HfO$_2$(001) (monoclinic, fluorinated, bridging F: 7.6 nm⁻²), Br atom (bonded to Hf of the surface) of reacted HBr (split into Br (on Hf) and H (on O)), 0.95 nm⁻² coverage
functional: HSE06 ΔSCF on r²SCAN+rVV10 geometries
remark: its lab check passed, but had no case like this; one of several forms of this termination; the surface is metastable, as it has a lower form; other products may be lower
Br 3d5/2 binding energy (referenced to the vacuum level of the adsorbate-free surface, calibrated to one measured line): 73.94 eV

clean Ir(111) surface, Br atom (bonded to Ti, and to Ir of the surface; one of 3 alike) of intact adsorbed TiBr4, 0.98 nm⁻² coverage
functional: PBEsol ΔSCF on r²SCAN+rVV10 geometries
remark: its lab check passed, but had no case like this
Br 3d5/2 core-level binding energy (CLBE, Fermi-level reference, aligned to one measured peak): 68.67 eV